Simulation summary

Calculations on decohesion at a (111) layer of sulfur atoms substituting for rhodium in rhodium in Fm3̄m (4.0 S atoms/nm² (1 per 4 primitive surface cells), charge-neutral supercell, cleaved between atomic layers 2.19 Å apart) with PBEsol on rescaled r2SCAN geometries (remark: not checked against measurements; may be of another magnetic state) yield a relaxed work of separation (both faces together) of 3.84 J/m².
With harmonic transition-state theory on r2SCAN+rVV10//rev-vdW-DF2, we obtain for the reaction Ti(N(CH3)2)2Cl2* → Ti(N(CH3)2)2Cl* + Cl* on Si-terminated C54-TiSi2(111) precovered with 17.6 Ti per nm² (surface cell area 1.36 nm²) (remark: the same calculation in rev-vdW-DF2 missed its lab check on clean surfaces' barriers; the program warned about an electronic state; an adsorbed state may be short-lived; it may split as it lands; may be too fast, as any rise to the separated fragments isn't counted) a log10 of the forward rate constant in s⁻¹ (200 °C) of 11.2, a log10 of the forward rate constant in s⁻¹ (300 °C) of 11.6 and a log10 of the forward rate constant in s⁻¹ (400 °C) of 11.9.
With optB88-vdW//rev-vdW-DF2, we obtain for the reaction C2H6* → 2 CH3* on Al/Cu-terminated η2-CuAl(001) (axes b < c < a) (remark: not checked against measurements) a reaction energy (each species adsorbed separately) of -0.60 eV.
With DFT-r2SCAN, we obtain for an O vacancy (charge +2) in amorphous ternary oxide containing gallium and zinc in a mole ratio of 5 to 1 (remark: not checked against measurements; a learned potential made the glass; with the core hole its sign may differ; some sites include a lasting rearrangement of the glass) a scatter (1σ) of the initial-state O 1s binding-energy shift (among 35 sites, each averaged over the O within 4 Å of the defect, relative to the same atoms without it) of 0.16 eV.
Calculations on a loss peak (mostly the antisymmetric Si-O stretch of O bonded to two Si) in the infrared difference spectrum (after less before, reacting groups only, field normal to the surface, 20 cm-1 line width) of the step O-SiMe3* + ZrCp(NMe2)3 → O-Zr(C5H5)(NMe2)2* + SiMe3(NMe2) (earlier: SiMe3(NMe2) binds at O-H and loses NMe2 as HNMe2) on α-cristobalite SiO2(101) with 4.9 single silanols per nm² (1.6 nm² cell) with r2SCAN+rVV10 (remark: not checked against measurements; the product may have lower forms) yield an infrared intensity lost (per cell, as that of one line of the same height) of 300 km/mol.
Calculations on H_i near the a-Al₂O₃/a-Si₃N₄ interface (z = 2.4 Å into a-Si₃N₄ (z = 0 at interface 2), nearest bonded atoms 1 N at q = +1 and 1 Si at q = -1) with HISS (remark: one site in one model; shallow levels aren't counted; its depth differs with its charge) yield a stable charge with the Fermi level at the VBM of amorphous Si3N4 of 1 e and a stable charge with the Fermi level at the CBM of amorphous Si3N4 of -1 e.
Calculations on a Ga dangling bond (backed by three N) with added NH2 near the interface of Al2O3 on Al0.25Ga0.75N(0001) (0.8 Å inside Al₀.₂₅Ga₀.₇₅N from interface 1, Al₂O₃/Al₀.₂₅Ga₀.₇₅N on the (0001) Ga face) with TASK (remark: one site in one model; shallow levels aren't counted; a lower structure may be missing; the passivant also bonds to other atoms; its depth differs with its charge) yield a stable charge with the Fermi level at the VBM of Al0.25Ga0.75N of 1 e and a stable charge with the Fermi level at the CBM of Al0.25Ga0.75N of 0.00 e.
With PBE0-D3(BJ)//ωB97X-D3(BJ), we obtain for the gas-phase dissociative electron attachment e⁻ + CoCl2(thf) → CoCl(thf)⁻ (as loosely held pieces) + Cl (thf: tetrahydrofuran) (remark: not checked against measurements) a thermochemical threshold energy at 0 K of 3.46 eV.
With PBEsol ΔSCF on HSE06 geometries, we obtain for an O atom (bonded to 2 Si at 1.63 to 1.67 Å with an angle of 134°; 2.9 Å from the defect's centre; 0.3 Å into the amorphous SiO2 from the interface) at a Si dangling bond (backed by two O and one Si) with added OH (charge 0; 1.6 Å into the amorphous SiO2 from the interface) in a stack of SiO₂/Si(110) (remark: atoms' shifts narrowly missed their lab check; one small model of the interface) a core-level O 1s binding-energy shift (relative to the same atom without the defect) of 0.19 eV, an initial-state part of the O 1s shift (relative to the same atom without the defect) of 0.24 eV and a final-state (screening) part of the O 1s shift (relative to the same atom without the defect) of -0.05 eV.
Calculations on the recoil ejection of AlCl from the surface of chlorinated α-Al2O3(0001), with 5.1 terminal Cl and 5.1 bridging OH per nm² (kick along the outward normal to the group fragment of 1 Al and 1 Cl as a whole, which has 3 Al-O bonds to the surface and whose Al lies 2.09 Å below the highest atom, 1.37 nm² cell at 0 K, one trajectory after a recoil of 20.64 eV) with r2SCAN molecular dynamics yield a gain in potential energy (at 6.78 fs) of 1.82 eV, a gain in potential energy (at 13.74 fs) of 4.87 eV, a gain in potential energy (at 21.14 fs) of 7.91 eV, a gain in potential energy (at 30.76 fs) of 11.08 eV, a gain in potential energy (at 41.26 fs) of 12.65 eV and a gain in potential energy (at 53.26 fs) of 13.73 eV.
With PBEsol at r2SCAN's lattice, we obtain for the (Si_Zr–Sr_Zr) defect complex in m-zirconia (defect charge -2, C1 point symmetry) (remark: the structure may be metastable in r2SCAN) a mean distance from Si to 4 O neighbours (for the defect's Si) of 1.655 Å.
With HSE06 on r2SCAN geometries, we obtain for an H atom (neighbours In at 1.86 Å (which has 4 O), In at 2.04 Å (5 O); nearest O at 2.61 and 2.65 Å) at an O vacancy holding two H (charge +2; as one H on metal and a hydroxyl; the missing O was bonded to 3 In; nearest metals In at 2.0 Å, In at 2.1 Å, In at 2.3 Å, Zn at 3.4 Å and In at 3.6 Å) in amorphous ternary oxide containing indium and zinc in a mole ratio of 5 to 1 (remark: such values missed their lab check, which had only other elements; a learned potential made the glass) a quadrupole coupling C_Q of ²H of 0.063 MHz and a field-gradient asymmetry η of 0.11.